| Crystal | Case | Theory | Remark | Harmonic wavenumber [cm-1] |
|---|---|---|---|---|
| a-SiO2 surface at a coverage of 4.1 OH/nm² | band of the O-H stretch of hydrogen-bonded OH bonded to Si (the lower in wavenumber of 2 such; one mode per cell) at the reacting site before the step O-H* + SiMe3(OMe) → O-SiMe2(OMe)* + CH4, 1.5 nm² cell | GGA-PBEsol | such values missed their lab check in r2SCAN+rVV10; one small patch, and a learned potential made the glass | 3268 |